DFT results

Calculations on single hydrogen atom at an oxygen vacancy site in amorphous In-Ga-Mg oxide, cation ratio In:Ga:Mg = 1:1:1 (charge +1, with H bonded to In at 1.92 Å, Mg at 2.19 Å, In at 2.29 Å, and 2.63 Å from the nearest O) with DFT (r2SCAN) (remark: a learned potential made the glass; this method's wavenumbers just missed their lab check) yield an ω_max of H (harmonic) of 1204 cm-1 and a net charge on H by Bader partitioning of -0.56 e.
Calculations on interstitial H in amorphous In-W oxide (In:W = 14:1) (charge -1, with H bonded to In at 1.72 Å, and 2.53 Å from the nearest O) with DFT (r2SCAN) (remark: a learned potential made the glass; this method's wavenumbers just missed their lab check) yield an ω_max of H (harmonic) of 1756 cm-1 and a net charge on H by Bader partitioning of -0.31 e.
Calculations on H interstitial in an amorphous In-Si mixed oxide (In:Si = 14:1 by moles of metal) (charge state -1, H bonded to two In atoms (1.85 and 1.86 Å), closest O 2.41 Å away from H) with DFT (r2SCAN) (remark: a learned potential made the glass; this method's wavenumbers just missed their lab check) yield an ω_max of H (harmonic) of 1750 cm-1 and a net charge on H by Bader partitioning of -0.46 e.
Calculations on H interstitial in an amorphous In-Sn mixed oxide (In:Sn = 1:1 by moles of metal) (H attached to both In (1.83 Å) and Sn (1.87 Å), 2.38 Å from the closest O, charge state q = -1) with DFT (r2SCAN) (remark: a learned potential made the glass; this method's wavenumbers just missed their lab check) yield an ω_max of H (harmonic) of 1719 cm-1 and a net charge on H by Bader partitioning of -0.45 e.
With DFT (r2SCAN), we obtain for interstitial H in amorphous In2O3 (in cells of 150 atoms) (charge state -1, H bonded to two In atoms (1.86 and 1.89 Å), closest O 2.47 Å away from H) (remark: a learned potential made the glass; this method's wavenumbers just missed their lab check) an ω_max of H (harmonic) of 1627 cm-1 and a net charge on H by Bader partitioning of -0.47 e.
With DFT (r2SCAN), we obtain for the V_O+H complex in a-InYO with In:Y = 5:1 (charge state +1, H bonded to two In atoms (1.83 and 1.88 Å), closest O 2.46 Å away from H) (remark: a learned potential made the glass; this method's wavenumbers just missed their lab check) an ω_max of H (harmonic) of 1560 cm-1 and a net charge on H by Bader partitioning of -0.42 e.
Calculations on H interstitial in amorphous SnO₂ (H attached to Sn at a distance of 1.70 Å, q = -1, no O closer to H than the one at 2.29 Å) with DFT (r2SCAN) (remark: a learned potential made the glass; this method's wavenumbers just missed their lab check) yield an ω_max of H (harmonic) of 1961 cm-1 and a net charge on H by Bader partitioning of -0.26 e.
Calculations on interstitial H in amorphous In-Si oxide (In:Si = 5:1) (charge -1, with H bonded to In at 1.72 Å, and 2.34 Å from the nearest O) with DFT (r2SCAN) (remark: a learned potential made the glass; this method's wavenumbers just missed their lab check) yield an ω_max of H (harmonic) of 1789 cm-1 and a net charge on H by Bader partitioning of -0.33 e.
Calculations on interstitial H in amorphous In-La oxide (In:La = 5:1) (charge -1, with H bonded to In at 1.80 Å, In at 2.22 Å, and 2.74 Å from the nearest O) with DFT (r2SCAN) (remark: a learned potential made the glass; this method's wavenumbers just missed their lab check) yield an ω_max of H (harmonic) of 1497 cm-1 and a net charge on H by Bader partitioning of -0.44 e.
Calculations on the V_O+H complex in a-InSnO with In:Sn = 9:1 (charge state -1, H bonded to two In atoms (1.90 and 2.01 Å), closest O 2.57 Å away from H) with DFT (r2SCAN) (remark: a learned potential made the glass; this method's wavenumbers just missed their lab check) yield an ω_max of H (harmonic) of 1283 cm-1 and a net charge on H by Bader partitioning of -0.46 e.
Calculations on an O vacancy holding one H in amorphous In-Nb oxide (In:Nb = 5:1) (charge -1, with H bonded to In at 1.84 Å, In at 2.01 Å, and 2.60 Å from the nearest O) with DFT (r2SCAN) (remark: a learned potential made the glass; this method's wavenumbers just missed their lab check) yield an ω_max of H (harmonic) of 1366 cm-1 and a net charge on H by Bader partitioning of -0.44 e.
With DFT (r2SCAN), we obtain for an O vacancy holding one H in amorphous In-W oxide (In:W = 5:1) (charge -1, with H bonded to W at 1.83 Å, and 2.33 Å from the nearest O) (remark: a learned potential made the glass; this method's wavenumbers just missed their lab check) an ω_max of H (harmonic) of 1550 cm-1 and a net charge on H by Bader partitioning of -0.49 e.